| Formula | Space group | Method | E_form [eV/atom] | experimental value |
|---|---|---|---|---|
| tetrarooseveltite (BiAsO₄) | - | HSE06 | -1.3 | BiAsO4 (phase not stated): formation enthalpy -795.21 kJ/mol (298.15 K) |
| BiB₃S₆ | P2₁/c, #14 | r²SCAN+rVV10 | -0.5 | - |